First-principles data

At the DFT (PBEsol) level, a (100)-oriented surface of As1 Cu2 [No. 129] (film thickness 3.7 Å) shows an electron work function of 4.97 eV. According to DFT (PBE), SiSnO4 [Cmmm] has a lattice parameter a of 6.506 Å, a b lattice parameter of 6.328 Å, a c lattice constant of 2.979 Å, a volumetric mass density of 5.708 g cm⁻³, a mean nearest-neighbour (NN) spacing of 1.854 Å and a mean interatomic distance between silicon and its 6 nearest neighbouring atoms of 1.846 Å.